First-principles data

orthorhombic LuGa<sub>2</sub> [Imma, No. 74]
functional: DFT (r2SCAN)
mean atomic volume: 18.9 Å3/atom

GeS<sub>1.25</sub>Se<sub>0.75</sub> [I-42d, No. 122], configurationally random alloy
functional: r2SCAN+rVV10
mean atomic volume: 24.8 Å3/atom